Computed values

* Cl diffusion along the coincidence interface of Rh(111) with two sheets of graphene, coincidence lattice of 13:16 surface meshes, azimuthal rotation 13.9°, graphene strained by -1.6% and -1.6%: RPBE+D4 (remark: the same calculation in r2SCAN missed its lab check; an idealized interface; its electronic state is unsure; its dispersion energy is unsure) energy of substitutional Cl above the most favourable Cl configuration there 0.00 eV, energy difference between the substitutional Cl–vacancy pair on Rh sites and the most stable state of Cl there 0.81 eV, energy of the Cl interstitial/interstitialcy relative to the lowest-energy Cl configuration there 0.01 eV